DFT results

Task: estimate the DFT-r2SCAN result for LaBiAl2O6 in P42/mcm.
Answer: electron band mass 0.48 mₑ

Task: estimate the LDA (VWN) result for Pb4S2SeTe in Pm (remark: doubtful: the gap is so narrow that the bands may be inverted).
Answer: electron band mass 0.23 mₑ

Task: estimate the DFT-PBE result for AsBiO4 in Cmcm.
Answer: electron band mass 0.50 mₑ

Q: What does r2SCAN+rVV10 give for ZrPCl in P3m1 (remark: doubtful)?
A: The electron band mass is 1.28 mₑ.